DFT results

crystal & symmetry & theory & remark & result \\
\hline
Mg$_2$Ti$_4$O$_9$ & P$\bar{3}$c1 & r2SCAN+U & - & main component V$_{zz}$ of the EFG tensor at Mg 0.53 ×10²¹ V/m²; (V$_{xx}$ − V$_{yy}$)/V$_{zz}$ at the Mg site 0.00; magnitude of the Mg quadrupole coupling constant 2.57 MHz; highest zero-field quadrupole resonance frequency of the Mg nuclei 0.770 MHz \\
C$_8$H$_7$NO$_3$S & P2$_1$/m & r2SCAN+rVV10 & - & 2p orbital population per C atom (occupied states) 2.8; occupied C 2p band centre relative to the VBM -4.34 eV; 1s orbital population per H atom (occupied states) 0.7; occupied H 1s band centre relative to the VBM -4.88 eV; 2p orbital population per O atom (occupied states) 4.7; occupied O 2p band centre relative to the VBM -2.97 eV \\
RbKFe$_2$Se$_4$ & C2 & r2SCAN+rVV10 & - & 4p orbital population per Rb atom (occupied states) 6.0; occupied Rb 4p band centre relative to the VBM -10.79 eV; 3p orbital population per K atom (occupied states) 6.0; occupied K 3p band centre relative to the VBM -13.92 eV; 3d orbital population per Fe atom (occupied states) 6.3; occupied Fe 3d band centre relative to the VBM -3.68 eV \\
MnFe14Si & Cmmm & r²SCAN & - & 3d orbital population per Mn atom (occupied states) 5.9; occupied Mn 3d band center relative to the Fermi level -1.74 eV; 3d orbital population per Fe atom (occupied states) 6.8; occupied Fe 3d band center relative to the Fermi level -2.32 eV; 3p orbital population per Si atom (occupied states) 3.3; occupied Si 3p band center relative to the Fermi level -4.45 eV \\
Cu10Ge3 & P63/m & r²SCAN & - & absorptive part of the interband relative permittivity at 3 eV 13; absorptive part of the interband relative permittivity at 5 eV 7.2 \\
La$_2$CoGaSn & P4/mmm & r²SCAN & - & wavelength at the reflectance minimum 610 nm; reflectance at the dip 49 % \\
Hf$_4$Ta$_2$Al$_3$C$_3$ & C2/c & r²SCAN & - & Hf 5d contribution to N(E$_F$) in states per eV per Hf atom 0.40; Ta 5d contribution to N(E$_F$) in states per eV per Ta atom 0.50; Al 3p contribution to N(E$_F$) in states per eV per Al atom 0.12; C 2p contribution to N(E$_F$) in states per eV per C atom 0.039 \\
Co$_2$BeGe & Fm$\bar{3}$m & r²SCAN & - & reflectance (λ = 450 nm) 49 %; reflectance (λ = 550 nm) 51 %; reflectance (λ = 633 nm) 51 %; reflectance (λ = 650 nm) 51 % \\
RhPtAl$_2$ & P4/mmm & r²SCAN & - & Pt 5d contribution to N(E$_F$) in states per eV per Pt atom 0.22; Rh 4d contribution to N(E$_F$) in states per eV per Rh atom 0.66; Al 3p contribution to N(E$_F$) in states per eV per Al atom 0.23 \\
Li$_3$TbY$_2$S$_6$ & C2/m & r2SCAN shifted to the HSE06 gap & 4f levels left out & direct-transition absorption onset at α = 1 × 10⁴ cm⁻¹ 3.89 eV; theoretical absorption onset relative to the band gap 1.02 eV; direct-transition absorption onset at α = 10 × 10⁴ cm⁻¹ 3.95 eV; direct absorption coefficient at 589 nm 0.00 per μm; ideal solar cell efficiency for a 0.5 μm thick absorber with direct absorption only 0.1 % \\
Ra$_4$LaIr$_3$O$_{12}$ & C2/m & r²SCAN & - & first-neighbor distance r(Ir–O) 1.92 Å; first-neighbor distance r(La–O) 2.33 Å; first-neighbor distance r(Ra–O) 2.95 Å \\
Nb$_2$FePd & P4/mmm & r²SCAN & - & main component V$_{zz}$ of the EFG tensor at Nb -0.87 ×10²¹ V/m²; (V$_{xx}$ − V$_{yy}$)/V$_{zz}$ at the Nb site 0.00; magnitude of the Nb quadrupole coupling constant 6.74 MHz; highest zero-field quadrupole resonance frequency of the Nb nuclei 1.12 MHz; main component V$_{zz}$ of the EFG tensor at Fe -0.60 ×10²¹ V/m²; (V$_{xx}$ − V$_{yy}$)/V$_{zz}$ at the Fe site 0.00 \\